First-principles data

(Y, P) co-doped rutile TiO2 with 1 Y and 1 P on Ti sites in 16 formula units, energetically most favorable arrangement found, stress-free (P1), referred to the ideal rutile cell with a ≤ b by GGA-PBEsol (remark: not checked against measurements; the rutile cell can't hold a distortion that may lower it; the cell is polar, so this may be a frozen ferroelectric's response; undoped rutile TiO2 comes out much too soft; includes local shifts around the defects) → ionic contribution to the polarization based on formal charges 12.2 μC cm⁻²
α-cristobalite SiO2(101) with a single-silanol density of 4.9 nm⁻², reaction O-Y(C5H5)2* + H2O → O-Y(C5H5)(OH)* + CpH (co-reactant's ligand exchange; following O-H* + YCp3 → O-Y(C5H5)2* + CpH; the grafted Y is bonded to one O and one OH of the surface), calculated in a cell of 1.63 square nanometers by RPBE//r2SCAN+rVV10 (remark: r2SCAN+rVV10 missed its lab check on barriers; the path ends above the lowest product, and the step's own rise may be far lower) → overall barrier height including desorption, max(Ej − Ei) over all states i and later states j 0.97 eV
the reaction 7 Al(C2H5)3(g) + ZrCl4(g) → ZrAl3(s) + 4 Al(C2H5)2Cl(g) + 13 C2H4(g) + 13/2 H2(g) by optB88-vdW//rev-vdW-DF2 (remark: this method missed its lab check, putting depositions too far uphill) → electronic energy of reaction 10.52 eV, Gibbs reaction energy at 200 °C, all gases at 1 bar each -0.66 eV, Gibbs reaction energy at 300 °C, all gases at 1 bar each -2.62 eV, Gibbs reaction energy at 400 °C, all gases at 1 bar each -4.56 eV
CoSi2 [Fm-3m], antisite disorder, long-range order parameter 0.89, where 1 is ordered and 0 random, begun with parallel moments by GGA-PBEsol → minimum Co–Co nearest-neighbor distance 2.26 Å, d_min(Co–Si) 2.19 Å, minimum Si–Si nearest-neighbor distance 2.36 Å
orthorhombic MoCo2B4 [Immm, No. 71] by r²SCAN (remark: not checked against measurements) → a-axis ρ₀λ figure of merit in the constant-mean-free-path approximation 14.0 ×10⁻¹⁶ Ω m², (ρ₀λ)_b, constant mean free path 11.3 ×10⁻¹⁶ Ω m², resistivity–mean free path product for transport along c, constant-λ approximation 22.1 ×10⁻¹⁶ Ω m², ρλ averaged over directions at constant λ 14.6 ×10⁻¹⁶ Ω m²
the reaction AlH(CH3)2* → Al(CH3)2* + H* on Al/Cu-terminated θ-CuAl2(101) by optB88-vdW//rev-vdW-DF2 (remark: this method puts whole depositions too far uphill) → surface reaction energy ΔE, each adsorbate in its own cell -0.08 eV
Al_5 cluster on the clean TaC(100) surface, no reaction with the surface by r2SCAN+rVV10 (remark: this method missed its lab check; a larger cell may hold a lower, longer shape) → E_upright/heaped − E_flat 0.03 eV
h-BN [P63/mmc, No. 194], interstitial hydrogen atom next to magnesium on the boron site, at the measured lattice, charge +1, spin 1/2, about C1 symmetry, nucleus: N with 3 B at 1.44 to 1.46 Å, 2.42 Å from the atom with the most spin by PBEsol on HSE06 geometries → isotropic part of the nitrogen-14 hyperfine tensor 5.41 MHz, ¹⁴N dipolar HFCC A_dip (A∥ = A_iso + 2A_dip) 2.48 MHz, ¹⁴N nuclear quadrupole coupling constant 0.25 MHz, net unpaired spin inside the atomic Voronoi polyhedron 0.042 electrons
Ag diffusion along the coincidence interface of Cu(111) with C-terminated 3C-SiC(-1-1-1), lattices matched 13:9 by surface cells, in-plane rotation 13.9°, SiC lattice strained to fit by -1.4% and -1.4% by GGA-PBEsol (remark: the same calculation in r2SCAN missed its lab check; an idealized interface) → Em of the substitutional Ag–Cu vacancy pair along [-101] 0.96 eV, Em of the substitutional Ag–Cu vacancy pair along [1-21] 0.96 eV
the aqueous cleavage of the Si-Ge bond of SiF3-Ge(GeH3)3 (a cluster model of SiGe) by water, 3 further explicit waters, in pure water, associative path by ωB97M-V/C-PCM//B3LYP-D4 (remark: this method missed its lab check; ωB97M-V's barriers for Ge and SiGe are far above those from measured etch rates) → maximum Gibbs energy rise from the reactants or any minimum to a later transition state at 25 °C 88.5 kJ mol⁻¹, log10(k_Eyring/s⁻¹) per bond at 25 °C in pure water -2.7
alpha-quartz GeO2, yttrium on the germanium site, M_tot = 1 μ_B at q = +2, M_tot = 2 μ_B at q = +1 by DD-r2SCAN (remark: it has rearranged away from the named sites; the same atoms are lower as another defect; the spin is unsure; may be a broken-symmetry spin state) → (+/2+) level relative to the valence band maximum 1.84 eV, (+/2+) level's depth below the conduction band minimum 5.98 eV
the gas-phase dissociation As(NEt2)2(OH) → As(NEt2)(OH) + NEt2 by PBE0-D3(BJ)//ωB97X-D3(BJ) (remark: not checked against measurements) → bond dissociation energy (BDE) at 0 K 2.36 eV